Simulation summary

According to HSE06, monoclinic SnGe2SiO8 (C2/m, no. 12) has a calculated direct band gap of 4.035 eV and a hole effective mass m_h* harmonically averaged over directions of 1.351 m₀.
According to r²SCAN, zinc aluminate spinel ((001)-plane biaxial strain: -0.5%) has a strain-induced change in total energy of 0.491 meV atom⁻¹ and a ⟨σ_∥⟩ (tension positive) of -1.474 GPa.
At the r²SCAN level, Y3Ru2Zn (P4/mmm) shows an electronic DOS in a window of about ±0.2 eV centered on the Fermi energy of 0.644 states/eV per atom, a Drude ħω_p (rms average over x, y and z) of 5.069 eV, a basal-plane Drude plasma energy ħω_p of 5.356 eV, an unscreened plasma frequency along c of 4.439 eV, a bulk resistivity × MFP, directional mean of 11.34 10⁻¹⁶ Ω m² and a basal-plane resistivity scaling figure of merit (ρ_0λ) of 9.988 10⁻¹⁶ Ω m².
At the HSE06 level, rhombohedral ordered Ga0.4Al0.6P (R3m, no. 160) shows a calculated direct band gap of 2.905 eV.
At the r²SCAN level, orthorhombic La2Pt4ZnAg3 (C222, no. 21) ((100)-plane biaxial strain: -2%) shows an a of 5.796 Å, a lattice parameter b of 12.58 Å, a lattice parameter c of 5.527 Å, a ρ_calc of 11.92 g cm⁻³, a mean nearest-neighbor separation of 2.727 Å and a shortest Zn nearest-neighbour distance of 2.609 Å.
At the PET-OMat-S (machine-learned potential) level, rhombohedral PdNi2Ge4 (R-3m, no. 166) shows a mean atomic volume of 15.6 Å^3/atom.
At the SCAN+rVV10 level, monoclinic Pb2Cd2S3Te (Pm, no. 6) shows a mean atomic volume of 29.5 Å^3/atom.
According to PBEsol, Mn4Fe2SiGe5 (Immm) has an electronic DOS in a window of about ±0.4 eV centered on the Fermi energy of 0.554 states/eV per atom, a DOS spin polarization near E_F of -16.60 %, a maximum phonon frequency at Γ (simulation cell) of 365.4 cm^-1, a maximum atom-resolved spin moment of 1.916 Bohr magnetons and a ΔE_mix vs. Cmmm Mn2FeGe3 and Cmmm Mn2FeSi3 of 16.49 meV atom⁻¹.